crystal	space group	system	theory	remark	result
Ni2Pt3	P-1	interstitial Al	r2SCAN	with one Ni atom pushed out of its site	insertion voltage V_ins (one Al atom added) -0.13 V; effective volume of one added aluminum atom 17.3 Å³
HfNbC	Pmn2_1	Sc in dilute solid solution	r2SCAN	-	Sc solution energy E_sol -0.05 eV; scandium solution energy E_sol at saturation 0.01 eV; Sc impurity relaxation volume Ω_rel 0.4 Å³
Sr3Sc2O6	R-3c	-	r²SCAN+rVV10	-	K0 112 GPa
tantalum heminitride (Ta2N)	P-31m	(11-21) facet	r²SCAN+rVV10	-	electron work function 4.26 eV
Rb2Sn3O7	Pnma	-	G0W0 from r²SCAN, before the exciton	-	theoretical Eg (G0W0, no excitonic correction) 4.05 eV
Ca8CdZnFe6Si16O48	C2	-	r²SCAN+U	the magnetic order is undecided	magnetic moment 0.10 μB/atom
CaCu3Ru4O12	Im-3	(321) surface	PBEsol	-	specific surface energy 1.37 J m⁻²
Li6Nb2O7	P-1	-	r2SCAN	-	volume per atom 9.8 Å3/atom
CdGa4As4S	I-4	-	r2SCAN	-	magnetic moment 0.00 μB/atom
Zr5Ge2Sb2 (100) surface	Cmcm	-	the study of adsorption in HSE06+D4 (starting from r²SCAN's structures)	-	hydrogen adsorption energy E_ads at the HSE06-D4 level -1.22 eV; OH adsorption energy (HSE06+D4) -2.205 eV; difference in adsorption energies (H minus OH) at the HSE06-D4 level 0.98 eV
LuV2O6	P-1	-	r²SCAN+U	-	formation energy -2.87 eV atom⁻¹
BaPtSb	P-6m2	-	r2SCAN	-	volume per atom 29.9 Å3/atom
Sc4HfN5 (105) surface	Immm	-	PBEsol	-	electron work function 2.64 eV
Ba4ZrN4	P-1	-	r²SCAN+rVV10	-	formation energy -1.08 eV atom⁻¹
MgSi	Cmcm	-	r2SCAN	-	modulus of elasticity in shear 19 GPa; tensile modulus 52 GPa
La2FeN3	Immm	-	r²SCAN+rVV10	-	maximum on-site magnetic moment 2.32 Bohr magnetons; magnetisation μ0M 0.00 T; min(E_non-FM) − EFM -153 meV per magnetic atom
PmAlSi	I4_1md	-	r2SCAN	4f moments left out	magnetic moment 0.00 μB/atom
MgCd2Te3	Cc	Zn interstitial (Zn_i)	r²SCAN+rVV10, against HSE06's band edges	-	donor ionization energy ΔED from the conduction band edge 0.82 eV; deepest defect level measured from the nearest band edge 0.82 eV
CdSiAsP	I2_12_12_1	-	r²SCAN+rVV10	-	formation energy -0.23 eV atom⁻¹
Li24Mn3GeCl32	I4/mmm	-	r²SCAN+U	-	K0 30 GPa
Mg8Zn7GeSi16As32	I-4	-	HSEsol	-	theoretical bandgap 0.39 eV
BeHf6N4 (130) surface	Cmcm	-	r2SCAN	-	electron work function 3.26 eV
Sr3Ni2Ga9 (010) surface	Immm	NM calculation	r²SCAN+rVV10	-	specific surface energy 0.95 J m⁻²
Sc4Sb3	I-43d	(110) surface	r²SCAN+rVV10	-	electron work function 3.29 eV